[r2SCAN] orthorhombic chromium carbide Cr2C (space group Pbcn, orthorhombic), nonmagnetic calculation: ρ = 6.65 g/cm3, cohesive energy E_c = 4.79 eV per atom, D(E_F) = 0.787 per eV per atom
[r2SCAN] hexagonal intermetallic Fe3Pt (space group P-6m2, hexagonal): ρ = 11.35 g/cm3, energy relative to competing phases = 231 meV atom⁻¹, cohesive energy E_c = 4.90 eV per atom, D(E_F) = 0.82 per eV per atom
[r2SCAN+rVV10] monoclinic bismuth indium selenide Bi3InSe6 (space group Pm, monoclinic): ρ = 7.17 g/cm3, energy relative to competing phases = 8 meV atom⁻¹, cohesive energy E_c = 3.14 eV per atom
[r2SCAN] Ti3Se4 (space group Cmmm), no spin: ρ = 5.57 g/cm3, cohesive energy E_c = 4.70 eV per atom, D(E_F) = 0.857 per eV per atom
[r2SCAN] NbCrCo (space group Amm2): ρ = 8.45 g/cm3, energy relative to competing phases = 121 meV atom⁻¹, cohesive energy E_c = 4.85 eV per atom, D(E_F) = 0.90 per eV per atom
[r2SCAN] tetragonal Al4CdP4Se (space group I-4, tetragonal): ρ = 3.21 g/cm3, energy relative to competing phases = 68 meV atom⁻¹, cohesive energy E_c = 3.83 eV per atom
[r2SCAN] YTaGe (space group P4/nmm): ρ = 8.98 g/cm3, energy relative to competing phases = 5 meV atom⁻¹, D(E_F) = 0.31 per eV per atom
[r2SCAN] tetragonal intermetallic ThCr4Al8 (space group I4/mmm, tetragonal): ρ = 5.08 g/cm3, energy relative to competing phases = 6 meV atom⁻¹, cohesive energy E_c = 4.02 eV per atom, D(E_F) = 0.35 per eV per atom
[r2SCAN+rVV10] rhombohedral sodium indium selenide NaInSe2 (space group R-3m, rhombohedral): ρ = 5.19 g/cm3, energy relative to competing phases = -63 meV atom⁻¹, cohesive energy E_c = 3.31 eV per atom
[r2SCAN] cubic indium oxide In3O4 (space group Fd-3m, cubic): ρ = 6.82 g/cm3, energy relative to competing phases = 117 meV atom⁻¹, cohesive energy E_c = 4.30 eV per atom, D(E_F) = 0.19 per eV per atom
[r2SCAN] Cu3PS4 (space group Pmn21): ρ = 4.24 g/cm3, energy relative to competing phases = -64 meV atom⁻¹, cohesive energy E_c = 3.73 eV per atom
[r2SCAN] monoclinic zirconium titanium carbide Zr2Ti2C3 (space group C2/m, monoclinic): ρ = 5.56 g/cm3, energy relative to competing phases = 15 meV atom⁻¹, cohesive energy E_c = 7.15 eV per atom, D(E_F) = 0.38 per eV per atom
[r2SCAN] monoclinic CdCu2Se2SiTe2 (space group C2, monoclinic): ρ = 5.64 g/cm3, energy relative to competing phases = 26 meV atom⁻¹, cohesive energy E_c = 3.23 eV per atom
[r2SCAN] MnPdGe (space group P-62m): ρ = 8.41 g/cm3, energy relative to competing phases = -23 meV atom⁻¹, cohesive energy E_c = 4.14 eV per atom, D(E_F) = 0.41 per eV per atom
[r2SCAN] Ba2Ru3O10 (space group C2/m): ρ = 6.29 g/cm3, energy relative to competing phases = 24 meV atom⁻¹, cohesive energy E_c = 5.13 eV per atom, D(E_F) = 0.32 per eV per atom
[r2SCAN] rhombohedral AsGaInP (space group R3m, rhombohedral): ρ = 4.97 g/cm3, energy relative to competing phases = 90 meV atom⁻¹, cohesive energy E_c = 3.24 eV per atom
[r2SCAN] MgNi3H6 (space group R3): ρ = 5.08 g/cm3, energy relative to competing phases = 29 meV atom⁻¹, cohesive energy E_c = 3.07 eV per atom, D(E_F) = 0.23 per eV per atom
[r2SCAN] orthorhombic intermetallic MnFeGa2 (space group Pmmm, orthorhombic): ρ = 7.72 g/cm3, energy relative to competing phases = 14 meV atom⁻¹, cohesive energy E_c = 3.56 eV per atom, D(E_F) = 0.28 per eV per atom
[r2SCAN] tetragonal Br6Rb2Te (space group I4/m, tetragonal): ρ = 4.01 g/cm3, energy relative to competing phases = -73 meV atom⁻¹, cohesive energy E_c = 2.49 eV per atom
[r2SCAN] Ruddlesden-Popper Ba2O4Zr (space group I4/mmm, tetragonal): ρ = 6.02 g/cm3, energy relative to competing phases = -9 meV atom⁻¹, cohesive energy E_c = 6.40 eV per atom
[r2SCAN] trigonal sodium lanthanum magnesium hydride NaLaMgH6 (space group P3, trigonal): ρ = 3.20 g/cm3, energy relative to competing phases = 24 meV atom⁻¹, cohesive energy E_c = 2.75 eV per atom
[r2SCAN] full-Heusler GeRu2Ti: ρ = 9.73 g/cm3, energy relative to competing phases = -208 meV atom⁻¹, cohesive energy E_c = 6.05 eV per atom
[r2SCAN+rVV10] orthorhombic aluminum vanadium oxide Al2VO5 (space group Cmcm, orthorhombic): ρ = 3.85 g/cm3, energy relative to competing phases = 58 meV atom⁻¹, cohesive energy E_c = 6.39 eV per atom
[r2SCAN] cubic intermetallic Y12Ni6Pb (space group Im-3, cubic): ρ = 5.82 g/cm3, energy relative to competing phases = -8 meV atom⁻¹, cohesive energy E_c = 4.59 eV per atom, D(E_F) = 0.85 per eV per atom